{"formula": "Cr diffusion along the Σ7 (321)[-111] symmetric tilt grain boundary in fcc Au", "xc": "r2SCAN", "remark": "this method missed its lab check; may depend on the cell's width", "migration barrier of the Cr_Au–V_Au complex in the [1-45] direction [eV]": 0.61, "E_m(Cr_i) along [-111], interstitial or interstitialcy [eV]": 0.59, "E_m(Cr_i) along [1-45], interstitial or interstitialcy [eV]": 0.59}